Simulation summary

We ran PET-OMat-S (machine-learned potential) on Al2Ga2N3As (P3m1) (-3.6% uniaxial strain along [0001]) and found that its cell volume per atom is 13.5 A^3/atom.
We ran DFT (LDA) on ordered Cs₀.₅K₀.₅Te₀.₅Se₀.₅ (P3m1) and found that its cell volume per atom is 39.6 A^3/atom.
We ran DFT-r2SCAN on CuNi3S4 (P-43m) and found that its cell volume per atom is 16.2 A^3/atom.
We ran SevenNet-0 (machine-learned potential) on TiVO₄ (Pmc2₁) and found that its cell volume per atom is 16.9 A^3/atom.
We ran DFT-PBEsol on Co₂MgSi (Fm3̄m) and found that its cell volume per atom is 11.2 A^3/atom.
When BC₂V₆ (R3̄) is calculated with SevenNet-0 (machine-learned potential), the cell volume per atom is 11.1 A^3/atom.
We ran DFT-PBEsol on BaSrLaTaO₆ (Cm) (+1.5% uniaxial deformation along [001]) and found that its cell volume per atom is 15.5 A^3/atom.
We ran PET-OMAD-S (machine-learned potential) on Zr₆GaSi (P6̄m2) and found that its cell volume per atom is 19.6 A^3/atom.